DFT results

## Mn2RhB2 in Cmmm, #65, shear strain of +4.5% between the [010] and [001] directions
r2SCAN results
frequency of the lowest Γ-point optical mode (negative values denote imaginary frequencies): 193.2 cm^-1